(110) TaMn₅Al₄ surface (space group P4/mmm), film thickness 8.4 Å
functional: HSE06
density of states within about 0.2 eV of the Fermi energy: 0.368 states/eV per atom
electron spin polarization in an energy window around E_F: -30.15 %
largest atomic spin magnetic moment: 3.800 μ_B

NiAu₅, (100)-oriented film, thickness ≈ 13 Å, indexed as {100} in the underlying tetragonal cell, Ag substituted for the outermost Au
functional: MGGAC
density of states within about 0.2 eV of the Fermi energy: 0.420 states/eV per atom

(11-20) LiCaSn surface (space group P-6m2), film thickness 9.7 Å
functional: PBEsol
density of states within about 0.2 eV of the Fermi energy: 0.360 states/eV per atom

La3Ag2Zn (space group P4/mmm)
functional: r2SCAN
density of states within about 0.2 eV of the Fermi energy: 0.860 states/eV per atom

YRh₄Ga₂Al (space group R-3m)
functional: HSE12s
density of states within about 0.2 eV of the Fermi energy: 0.203 states/eV per atom

La₃P₂ (space group R-3m)
functional: SCAN+rVV10
density of states within about 0.2 eV of the Fermi energy: 0.894 states/eV per atom

(100) BaZn₂AsSb surface (space group P4/nmm), film thickness 4.8 Å
functional: r2SCAN
density of states within about 0.2 eV of the Fermi energy: 0.316 states/eV per atom

orthorhombic nickel monogermanide (space group Pnma)
functional: optB86b-vdW
density of states within about 0.2 eV of the Fermi energy: 0.296 states/eV per atom

(100) Au₃Cu surface (space group I4/mmm), film thickness 4.0 Å
functional: LDA
density of states within about 0.2 eV of the Fermi energy: 0.350 states/eV per atom

(010) Sn₂SiGe₂ surface (space group C2/m), film thickness 7.6 Å
functional: OFR2
density of states within about 0.2 eV of the Fermi energy: 0.500 states/eV per atom

SrNi₅P₂ (space group Immm)
functional: optPBE-vdW
density of states within about 0.2 eV of the Fermi energy: 0.703 states/eV per atom

(100) VFePtPd surface (space group I-4m2), film thickness 3.8 Å
functional: HSE12s
density of states within about 0.2 eV of the Fermi energy: 0.354 states/eV per atom
electron spin polarization in an energy window around E_F: -14.52 %
largest atomic spin magnetic moment: 3.702 μ_B

Rh2NiGe (space group Fm-3m)
functional: SOGGA
density of states within about 0.2 eV of the Fermi energy: 1.201 states/eV per atom
mean Fermi velocity ⟨v_F⟩: 2.029 10⁵ m/s
electron spin polarization in an energy window around E_F: -59.35 %
largest atomic spin magnetic moment: 0.542 μ_B

Nb2RhS6 (space group C2/m)
functional: rVV10
density of states within about 0.2 eV of the Fermi energy: 0.314 states/eV per atom

CaCo4Sn6, (001) film, about 9 Å thick (on the ordered crystal's own axes)
functional: PBEsol
density of states within about 0.2 eV of the Fermi energy: 0.466 states/eV per atom

BaNi2SnSb (space group P4/nmm), (100) surface, 6.8 Å film
functional: r2SCAN
density of states within about 0.2 eV of the Fermi energy: 0.810 states/eV per atom

(10-10) Zr₃RuRh₂ surface (space group P-3m1), film thickness 4.0 Å
functional: PBEsol
density of states within about 0.2 eV of the Fermi energy: 0.877 states/eV per atom

Ca2Pd2In3 (space group C2/m), (100) surface, 9.5 Å film
functional: HSE06
density of states within about 0.2 eV of the Fermi energy: 0.434 states/eV per atom

NbAu2 (space group I4/mmm), (001) surface, 18.1 Å film
functional: PBEsol
density of states within about 0.2 eV of the Fermi energy: 0.705 states/eV per atom

MgFe6Ge4 (space group R-3m), (10-11) surface, 12.6 Å film
functional: r2SCAN
density of states within about 0.2 eV of the Fermi energy: 0.456 states/eV per atom
electron spin polarization in an energy window around E_F: -11.29 %
largest atomic spin magnetic moment: 2.900 μ_B

(100) CaCo₂P₂ surface (space group P4/nmm), film thickness 11.5 Å
functional: r2SCAN
density of states within about 0.2 eV of the Fermi energy: 0.585 states/eV per atom

ZrNiAuAl (space group P-3m1), (11-20) surface, 10.6 Å film
functional: SOGGA
density of states within about 0.2 eV of the Fermi energy: 0.653 states/eV per atom

(111) AuCu3-type YbIn₃ surface, film thickness 5.3 Å
functional: r2SCAN+SOC
remark: doubtful
density of states within about 0.2 eV of the Fermi energy: 1.511 states/eV per atom

(110) YScAuAg surface (space group P4mm), film thickness 7.3 Å
functional: HSE06
density of states within about 0.2 eV of the Fermi energy: 0.715 states/eV per atom